DFT (r2SCAN) gives a Zn atom (neighbours O at 1.85, 1.90 and 1.94 Å; nearest metal Ga at 2.99 Å; 2.65 Å from the defect) at interstitial H (charge +1; as a hydroxyl; nearest metals Ga at 2.4 Å, Zn at 2.5 Å, Zn at 2.7 Å, Zn at 2.7 Å and Zn at 3.2 Å) in low-density a-InGaZnO4 model with ρ = 4.75 g·cm⁻³ (remark: not checked against measurements; a learned potential made the glass; without the cell's charged background, about 0.2 eV higher per unit of positive charge; with the core hole its sign may differ) an initial-state Zn 1s core-level binding energy shift relative to the Zn average in the defect-free film of 0.91 eV and an initial-state chemical shift of the Zn 1s XPS binding energy from the same atom's defect-free value of 0.87 eV.